Computed values

When SnAu4Y (No. 191) is calculated with r²SCAN, the ωp is 5.60 eV, the Fermi velocity vF (rms) is 7.95 ×10⁵ m/s, the ρ0λ product is 13.5 ×10⁻¹⁶ Ω m², the lowest free-carrier plasma energy is 4.10 eV, the largest principal plasma frequency is 6.22 eV and the resistivity scaling figure of merit ρλ for the best axis is 11.2 ×10⁻¹⁶ Ω m².

We ran r²SCAN on Mg3ZrIn4 (I4/mmm) and found that its mean Mg Bader volume is 7.5 Å3, its mean Zr Bader volume is 20.9 Å3 and its mean In Bader volume is 33.2 Å3.

We ran r²SCAN on AlZn4Ni5 (No. 123) and found that its ωp is 5.81 eV, its Fermi velocity vF (rms) is 6.26 ×10⁵ m/s, its ρ0λ product is 10.5 ×10⁻¹⁶ Ω m², its lowest free-carrier plasma energy is 4.84 eV, its largest principal plasma frequency is 7.39 eV and its resistivity scaling figure of merit ρλ for the best axis is 7.70 ×10⁻¹⁶ Ω m².

When Mg2GaO5B (No. 55) is calculated with r²SCAN, the theoretical logarithmic volume derivative of the minimum direct bandgap is -8.52 eV and the bulk modulus under hydrostatic loading is 173 GPa.

When In2PdK3O6 (No. 12) is calculated with r²SCAN, the average electron effective mass is 16.00 m_0.

We ran r²SCAN on Na2LiGaAs2 (Cmce) and found that its stiffness matrix element C11 is 66.9 GPa, its stiffness matrix element C12 is 18.0 GPa, its stiffness matrix element C13 is 28.1 GPa, its stiffness matrix element C22 is 67.6 GPa, its stiffness matrix element C23 is 20.0 GPa and its stiffness matrix element C33 is 68.8 GPa.

We ran HSE on CaLaCuSe3 (Pnma) and found that its theoretical bandgap is 1.66 eV.

When Bi2Ba6Te3O18 (No. 71) is calculated with r²SCAN, the energy above the convex hull is 0.0 meV per atom, the atomization energy per atom is 4.72 eV/atom, the density ρ is 6.88 g/cm³ and the ΔHf (incl. SOC) is -2.103 eV/atom.

We ran r2SCAN + spin-orbit coupling on C10H8ClNO (No. 2) and found that its r2SCAN band gap with spin-orbit coupling is 3.19 eV.

When HgCd2SeS2 (Cmc21) is calculated with r2SCAN+rVV10, the first-order pressure coefficient of the electronic gap is 32.9 meV/GPa, the theoretical hydrostatic deformation potential of the gap (dE_g/dlnV) is -1.96 eV, the theoretical logarithmic volume derivative of the minimum direct bandgap is -1.96 eV and the bulk modulus under hydrostatic loading is 59.4 GPa.

We ran HSE on C19H13BF2N2O2 (No. 9) and found that its theoretical direct gap Eg^dir is 2.38 eV and its theoretical Eg (with SOC) is 2.36 eV.

When C10H14N2O5 (No. 1) is calculated with r2SCAN+rVV10, the average electron effective mass is 17.00 m_0.

When MgSeO3·2H2O (P21/c) is calculated with r²SCAN, the bulk modulus is 50 GPa.

When Ir7Y2 (No. 166) is calculated with r²SCAN, the lightness in the CIE L*a*b* color space is 84, the color coordinate a* is 0.00, the CIELAB b* is 6 and the C* is 6.

We ran r²SCAN on Rh2MgSc4 (No. 166) and found that its ωp is 3.19 eV, its Fermi velocity vF (rms) is 3.19 ×10⁵ m/s, its ρ0λ product is 17.0 ×10⁻¹⁶ Ω m², its lowest free-carrier plasma energy is 2.79 eV, its largest principal plasma frequency is 3.37 eV and its resistivity scaling figure of merit ρλ for the best axis is 15.7 ×10⁻¹⁶ Ω m².

When PdHgRb2Cl6 (No. 139) is calculated with r2SCAN+rVV10, the energy separation ΔE to the next valence band is 0.75 eV.